Computed values

rhombohedral Mg<sub>2</sub>Ni<sub>3</sub>Ga [R-3m], neutral magnesium-site vacancy (V<sub>Mg</sub>), 24-atom cell, from the pure elements by MACE-MPA-0 (machine-learned potential) -> energy of formation 1.7 eV
trigonal GaAl<sub>5</sub>N<sub>3</sub>As<sub>3</sub> [P3m1], neutral aluminum on the arsenic site (Al<sub>As</sub>) (next to 1 Al and 3 Ga), 48-atom cell, from the pure elements by DFT (PBEsol) -> energy of formation 1.3 eV